aqueous-phase scission of the tantalum–oxygen bond in TaO(OH)2-OTaO(OH)2 (a molecular model for Ta2O5) by H2SO4, 3 further explicit waters, etchant at 1 mol/L, its parts already together, a path on which the metal first binds the new group | ωB97M-V/SMD//B3LYP-D4 (remark: this method missed its lab check; includes the metal's uptake of water; the metal may hold too few waters; forms with a further bridge, which can be much lower, were left out) | ΔG_TS4 relative to the sum of the isolated reactants (Ta-O scission, T = 25 °C): -81.7 kJ mol⁻¹ | free energy of the product complex with respect to the isolated reactants at 25 °C: -84.5 kJ mol⁻¹
the aqueous cleavage of the Si-O bond of Si(OSiH3)2(NH2)-OSiH3 (a cluster model of silicon oxynitride) by HF with H3O⁺, 3 further explicit waters, etchant at 1 mol/L, its parts already together, associative path | PBE0-D3(BJ)/SMD//B3LYP-D4 (remark: this method missed its lab check) | ΔG_TS4 relative to the sum of the isolated reactants (Si-O scission, T = 25 °C): -2.3 kJ mol⁻¹ | free energy of the product complex with respect to the isolated reactants at 25 °C: -26.9 kJ mol⁻¹
aqueous cleavage of the Si-O bond of SiF3-OSO2OH (a cluster model of SiO2 in sulfuric acid) by acid hydrolysis with H3O⁺, 3 further explicit waters, etchant at 1 mol/L, associative path | r²SCAN-D4/SMD//B3LYP-D4 (remark: this method missed its lab check; probably too high, as the hydronium must stay beside the bond) | ΔG_TS4 relative to the sum of the isolated reactants (Si-O scission, T = 25 °C): 10.2 kJ mol⁻¹ | free energy of the product complex with respect to the isolated reactants at 25 °C: -8.3 kJ mol⁻¹
Si-O acid hydrolysis of Si(NH2)2(OH)-OSiH3 (SiON cluster model) by H3O⁺(aq), 3 further explicit waters, etchant at 1 mol/L, associative path | r²SCAN-D4/SMD//B3LYP-D4 (remark: this method missed its lab check) | G_rel (TS4, Si-O formation, 25 °C, zero at separated reactants): -33.1 kJ mol⁻¹ | relative Gibbs energy of intermediate 4 (adduct, 25 °C, separated reactants taken as zero): -47.3 kJ mol⁻¹ | Gibbs energy at 25 °C of transition state 5 (3 hydrogen transfers) with respect to the infinitely separated reactants: -27.1 kJ mol⁻¹ | Gibbs free energy of the fifth intermediate (adduct) relative to the separated reactants at 25 °C: -23.8 kJ mol⁻¹ | free energy of the sixth transition state (Si-O bond breaking) relative to the isolated reactants at 25 °C: -16.7 kJ mol⁻¹ | free energy of the product complex with respect to the isolated reactants at 25 °C: -64.3 kJ mol⁻¹
breaking of the Si-N bond of the SiN_x model cluster Si(NHSiH3)(NH2)2-NHSiH3 by the HF/H3O⁺ pair in water, 3 further explicit waters, etchant at 1 mol/L, its parts already together, associative path | PBE0-D3(BJ)/SMD//B3LYP-D4 (remark: this method missed its lab check) | ΔG_TS4 relative to the sum of the isolated reactants (transfer of 2 H, T = 25 °C): -52.7 kJ mol⁻¹ | relative Gibbs energy of intermediate 4 (adduct, 25 °C, separated reactants taken as zero): -117.6 kJ mol⁻¹ | Gibbs free energy of the fifth transition state (Si–N bond cleavage) relative to the separated reactants at 25 °C: -80.5 kJ mol⁻¹ | free energy of the product complex with respect to the isolated reactants at 25 °C: -127.9 kJ mol⁻¹
Mo–O bond cleavage in MoO2(OH)-OMoO2OH (MoO3 cluster model) by two HF molecules in aqueous solution, 3 further explicit waters, etchant at 1 mol/L, its parts already together, a path on which the metal first binds the new group | ωB97M-V/C-PCM//B3LYP-D4 (remark: this method missed its lab check; in ωB97M-V/SMD it lies below a neighboring minimum, so is no barrier from that side; includes the metal's uptake of water; the metal may hold too few waters; forms with a further bridge, which can be much lower, were left out) | ΔG_TS4 relative to the sum of the isolated reactants (Mo-O scission, T = 25 °C): -10.3 kJ mol⁻¹
Si(NH2)2(OH)-NHSiH3 + H2SO4 reaction in water (Si–N bond breaking, silicon nitride cluster model), 3 further explicit waters, etchant at 1 mol/L, its parts already together, associative path | ωB97M-V/SMD//B3LYP-D4 (remark: this method missed its lab check; in ωB97M-V/SMD it lies below a neighboring minimum, so is no barrier from that side) | Gibbs free energy of the fourth transition state (H transfer) relative to the separated reactants at 25 °C: -72.0 kJ mol⁻¹
Si-N acid hydrolysis of Si(OSiH3)2(NH2)-NHSiH3 (SiON cluster model) by H3O⁺(aq), 3 further explicit waters, etchant at 1 mol/L, associative path | ωB97M-V/SMD//B3LYP-D4 (remark: this method missed its lab check) | ΔG_TS4 relative to the sum of the isolated reactants (Si-N scission, T = 25 °C): -12.0 kJ mol⁻¹ | free energy of the product complex with respect to the isolated reactants at 25 °C: -46.5 kJ mol⁻¹
Si–Si bond breaking by F⁻ attack on SiHF2-SiH3 in water (cluster model for Si), 3 further explicit waters, etchant at 1 mol/L, associative path | LC-ωPBE-D3(BJ)/SMD//B3LYP-D4 (remark: this method missed its lab check; in ωB97M-V/SMD it lies below a neighboring minimum, so is no barrier from that side) | ΔG_TS4 relative to the sum of the isolated reactants (transfer of 2 H, T = 25 °C): 45.1 kJ mol⁻¹
H2PO4⁻-assisted hydrolysis of the Si–N bond in Si(NH2)2(OH)-NHSiH3 (a silicon nitride cluster model) in aqueous solution, 3 further explicit waters, etchant at 1 mol/L, associative path | ωB97M-V/SMD//B3LYP-D4 (remark: this method missed its lab check; in ωB97M-V/SMD it lies below a neighboring minimum, so is no barrier from that side) | Gibbs free energy of the fourth transition state (H transfer) relative to the separated reactants at 25 °C: -20.8 kJ mol⁻¹
water attack facilitated by H3PO4(aq) on the SiN_x model cluster Si(NH2)F2-NHSiH3 with rupture of the Si–N bond, 3 further explicit waters, etchant at 1 mol/L, associative path | LC-ωPBE-D3(BJ)/SMD//B3LYP-D4 (remark: this method missed its lab check; in ωB97M-V/SMD it lies below a neighboring minimum, so is no barrier from that side) | Gibbs free energy of the fourth transition state (H transfer) relative to the separated reactants at 25 °C: -67.0 kJ mol⁻¹ | Gibbs energy of the seventh transition state relative to the separated reactants (H transfer, 25 °C): -63.6 kJ/mol
the aqueous cleavage of the Si-N bond of Si(NH2)3-NHSi(NH2)3 (a cluster model of silicon nitride) by HF, 3 further explicit waters, etchant at 1 mol/L, associative path | ωB97M-V/C-PCM//B3LYP-D4 (remark: this method missed its lab check) | ΔG_TS4 relative to the sum of the isolated reactants (Si-N scission, T = 25 °C): -8.7 kJ mol⁻¹ | free energy of the product complex with respect to the isolated reactants at 25 °C: -75.1 kJ mol⁻¹
Si–O bond-breaking reaction of the SiO2 model cluster SiF3-OSiH3 with HF and H3PO4 in water, 3 further explicit waters, etchant at 1 mol/L, its parts already together, associative path | LC-ωPBE-D3(BJ)/SMD//B3LYP-D4 (remark: this method missed its lab check) | Gibbs free energy of TS4 (Si–O cleavage and H transfer) relative to the separated reactants at 25 °C: 33.1 kJ mol⁻¹ | free energy of the product complex with respect to the isolated reactants at 25 °C: 19.2 kJ mol⁻¹
the aqueous cleavage of the Ge-O bond of Ge(OH)F2-OGe(OH)3 (a cluster model of GeO2) by F⁻, 3 further explicit waters, etchant at 1 mol/L, associative path | PBE0-D3(BJ)/SMD//B3LYP-D4 (remark: this method missed its lab check) | ΔG_TS4 relative to the sum of the isolated reactants (Ge-O scission, T = 25 °C): -13.5 kJ mol⁻¹ | free energy of the product complex with respect to the isolated reactants at 25 °C: -37.7 kJ mol⁻¹
Si–N bond-breaking reaction between HF2⁻ and a cluster mimicking silicon nitride (Si(NH2)3-NHSi(NH2)3) under aqueous conditions, 3 further explicit waters, etchant at 1 mol/L, associative path | PBE0-D3(BJ)/SMD//B3LYP-D4 (remark: this method missed its lab check) | ΔG_TS4 relative to the sum of the isolated reactants (Si-N scission, T = 25 °C): 11.1 kJ mol⁻¹ | free energy of the product complex with respect to the isolated reactants at 25 °C: -49.9 kJ mol⁻¹
the aqueous cleavage of the Si-N bond of Si(OH)3-NH2 (a cluster model of silicon nitride) by F⁻, 2 further explicit waters, etchant at 1 mol/L, associative path | ωB97M-V/C-PCM//B3LYP-D4 (remark: this method missed its lab check) | ΔG_TS4 relative to the sum of the isolated reactants (Si-N scission, T = 25 °C): 15.1 kJ mol⁻¹ | free energy of the product complex with respect to the isolated reactants at 25 °C: -14.6 kJ mol⁻¹
aqueous cleavage of the Si-N bond of SiF3-NHSiH3 (a cluster model of silicon nitride) by water (helped by NH4⁺), 3 further explicit waters, etchant at 1 mol/L, associative path | r²SCAN-D4/SMD//B3LYP-D4 (remark: this method missed its lab check; no saddle was found, so a constrained structure stands in for it) | ΔG_TS4 relative to the sum of the isolated reactants (Si-N scission, T = 25 °C): -2.8 kJ mol⁻¹
Si–N bond-breaking reaction between OH⁻ and a cluster mimicking silicon nitride (Si(OH)3-NH2) under aqueous conditions, 4 further explicit waters, etchant at 1 mol/L, associative path | ωB97M-V/C-PCM//B3LYP-D4 (remark: this method missed its lab check) | ΔG_TS4 relative to the sum of the isolated reactants (Si-N scission, T = 25 °C): -2.2 kJ mol⁻¹ | free energy of the product complex with respect to the isolated reactants at 25 °C: -51.2 kJ mol⁻¹
nucleophilic cleavage by F⁻ of the Si–N bond in the Si(NH2)F2-NH2 cluster model of Si3N4 in aqueous media, 3 further explicit waters, etchant at 1 mol/L, associative path | ωB97M-V/SMD//B3LYP-D4 (remark: this method missed its lab check) | G_rel (TS4, Si-F formation, 25 °C, zero at separated reactants): 26.6 kJ mol⁻¹ | relative Gibbs energy of intermediate 4 (adduct, 25 °C, separated reactants taken as zero): -13.5 kJ mol⁻¹ | Gibbs free energy of TS5 (H transfer) relative to the separated reactants at 25 °C: -10.2 kJ mol⁻¹ | Gibbs free energy of the fifth intermediate (adduct) relative to the separated reactants at 25 °C: -15.3 kJ mol⁻¹ | Gibbs energy of the sixth transition state relative to the separated reactants (H transfer, 25 °C): -1.3 kJ/mol | G(Int6, adduct) − G(separated reactants) at 25 °C: -3.5 kJ mol⁻¹
reaction of the F⁻ anion with GeF3–OGe(OH)3 (model compound for GeO2) that cleaves the Ge–O linkage in water, 3 further explicit waters, etchant at 1 mol/L, associative path | ωB97M-V/C-PCM//B3LYP-D4 (remark: this method missed its lab check) | ΔG_TS4 relative to the sum of the isolated reactants (Ge-O scission, T = 25 °C): -65.3 kJ mol⁻¹ | free energy of the product complex with respect to the isolated reactants at 25 °C: -94.7 kJ mol⁻¹
Si-O bond breaking by OH⁻(aq) in SiO2 modeled as a SiF3-OSi(OH)2F cluster, 3 further explicit waters, etchant at 1 mol/L, associative path | ωB97M-V/SMD//B3LYP-D4 (remark: this method missed its lab check) | Gibbs energy of the fourth transition state relative to the separated reactants (Si-O breaks and 3 H transfers, 25 °C): -27.9 kJ/mol | free energy of the product complex with respect to the isolated reactants at 25 °C: -90.5 kJ mol⁻¹
aqueous cleavage of the Si-N bond of Si(NH2)2(OH)-NHSiH3 (a cluster model of silicon nitride) by H2O2 (keeping its O-O bond), 3 further explicit waters, etchant at 1 mol/L, associative path | ωB97M-V/C-PCM//B3LYP-D4 (remark: this method missed its lab check) | ΔG_TS4 relative to the sum of the isolated reactants (Si-N scission, T = 25 °C): 40.0 kJ mol⁻¹ | free energy of the product complex with respect to the isolated reactants at 25 °C: -32.8 kJ mol⁻¹
Si–Si bond breaking by F⁻ attack on SiH2(OH)-SiF3 in water (cluster model for Si), 3 further explicit waters, etchant at 1 mol/L, associative path | ωB97M-V/SMD//B3LYP-D4 (remark: this method missed its lab check) | Gibbs energy of the fourth transition state relative to the separated reactants (Si-O forms and H transfer, 25 °C): 3.4 kJ/mol | free energy of the product complex with respect to the isolated reactants at 25 °C: -76.3 kJ mol⁻¹
Si-O bond breaking by HF2⁻(aq) in SiO2 modeled as a Si(OH)F2-OSiH3 cluster, 3 further explicit waters, etchant at 1 mol/L, associative path | DLPNO-CCSD(T)/CBS//B3LYP-D4 plus ωB97M-V/SMD solvation (remark: this method missed its lab check) | ΔG_TS4 relative to the sum of the isolated reactants (Si-O scission, T = 25 °C): 3.5 kJ mol⁻¹ | free energy of the product complex with respect to the isolated reactants at 25 °C: -19.4 kJ mol⁻¹
the aqueous cleavage of the Si-N bond of Si(NH2)3-NHSiF3 (a cluster model of silicon nitride) by HF with H3O⁺, 3 further explicit waters, etchant at 1 mol/L, its parts already together, associative path | ωB97M-V/C-PCM//B3LYP-D4 (remark: this method missed its lab check) | G_rel (TS4, Si-F formation, 25 °C, zero at separated reactants): -55.3 kJ mol⁻¹ | relative Gibbs energy of intermediate 4 (adduct, 25 °C, separated reactants taken as zero): -174.7 kJ mol⁻¹ | Gibbs energy at 25 °C of transition state 5 (2 hydrogen transfers) with respect to the infinitely separated reactants: -80.9 kJ mol⁻¹ | Gibbs free energy of the fifth intermediate (adduct) relative to the separated reactants at 25 °C: -96.0 kJ mol⁻¹ | free energy of the sixth transition state (Si-N bond breaking) relative to the isolated reactants at 25 °C: -98.3 kJ mol⁻¹ | free energy of the product complex with respect to the isolated reactants at 25 °C: -192.0 kJ mol⁻¹
the aqueous cleavage of the Hf-O bond of Hf(OH)3-OTi(OH)3 (a cluster model of doped or mixed HfO2) by HF2⁻, 3 further explicit waters, etchant at 1 mol/L, a path on which the metal first binds the new group | ωB97M-V/C-PCM//B3LYP-D4 (remark: this method missed its lab check; includes the metal's uptake of water; the metal may hold too few waters; forms with a further bridge, which can be much lower, were left out) | ΔG_TS4 relative to the sum of the isolated reactants (Hf-O scission, T = 25 °C): -81.3 kJ mol⁻¹ | free energy of the product complex with respect to the isolated reactants at 25 °C: -125.4 kJ mol⁻¹
Si-N bond breaking by H2O (aqueous, Si3N4 cluster model Si(NH2)2F-NHSiH3), 3 further explicit waters, in pure water, associative path | LC-ωPBE-D3(BJ)/SMD//B3LYP-D4 (remark: this method missed its lab check; in ωB97M-V/SMD it lies below a neighboring minimum, so is no barrier from that side) | Gibbs free energy of the fourth transition state (H transfer) relative to the separated reactants at 25 °C: 17.6 kJ mol⁻¹
aqueous acid attack by H3O⁺ on cluster-modeled GeO2 (Ge(OH)F2-OGe(OH)3) with hydrolytic Ge-O bond rupture, 3 further explicit waters, etchant at 1 mol/L, associative path | LC-ωPBE-D3(BJ)/SMD//B3LYP-D4 (remark: this method missed its lab check; probably too high, as the hydronium must stay beside the bond) | Gibbs free energy of TS4 (Ge–O cleavage and H transfer) relative to the separated reactants at 25 °C: 53.0 kJ mol⁻¹ | free energy of the product complex with respect to the isolated reactants at 25 °C: 33.1 kJ mol⁻¹
the aqueous cleavage of the Si-N bond of Si(NH2)2F-N(SiH3)2 (a cluster model of silicon nitride) by acid hydrolysis with H3O⁺, 3 further explicit waters, etchant at 1 mol/L, associative path | PBE0-D3(BJ)/SMD//B3LYP-D4 (remark: this method missed its lab check) | G_rel (TS4, Si-O formation, 25 °C, zero at separated reactants): -35.6 kJ mol⁻¹ | relative Gibbs energy of intermediate 4 (adduct, 25 °C, separated reactants taken as zero): -52.4 kJ mol⁻¹ | Gibbs energy at 25 °C of transition state 5 (3 hydrogen transfers) with respect to the infinitely separated reactants: -14.4 kJ mol⁻¹ | Gibbs free energy of the fifth intermediate (adduct) relative to the separated reactants at 25 °C: -56.4 kJ mol⁻¹ | free energy of the sixth transition state (Si-N bond breaking) relative to the isolated reactants at 25 °C: -41.0 kJ mol⁻¹ | free energy of the product complex with respect to the isolated reactants at 25 °C: -92.9 kJ mol⁻¹
aqueous-phase scission of the silicon–tin bond in SiF3-SnH3 (a molecular model for SiGeSn) by HF, 3 further explicit waters, etchant at 1 mol/L, associative path | DLPNO-CCSD(T)/CBS//B3LYP-D4 plus ωB97M-V/SMD solvation (remark: this method missed its lab check; in ωB97M-V/SMD it lies below a neighboring minimum, so is no barrier from that side) | Gibbs free energy of the fourth transition state (H transfer) relative to the separated reactants at 25 °C: 39.9 kJ mol⁻¹
Si–N bond-breaking reaction between HF2⁻ and a cluster mimicking silicon nitride (Si(NH2)2F-NHSiH3) under aqueous conditions, 6 further explicit waters, etchant at 1 mol/L, associative path | r²SCAN-D4/SMD//B3LYP-D4 (remark: this method missed its lab check) | ΔG_TS4 relative to the sum of the isolated reactants (Si-N scission, T = 25 °C): 14.2 kJ mol⁻¹ | free energy of the product complex with respect to the isolated reactants at 25 °C: -62.6 kJ mol⁻¹
reaction of the F⁻ anion with SiF3–OSi(OH)F2 (model compound for SiO2) that cleaves the Si–O linkage in water, 3 further explicit waters, etchant at 1 mol/L, associative path | LC-ωPBE-D3(BJ)/SMD//B3LYP-D4 (remark: this method missed its lab check; the vibrations don't confirm a saddle) | ΔG_TS4 relative to the sum of the isolated reactants (Si-O scission, T = 25 °C): -11.2 kJ mol⁻¹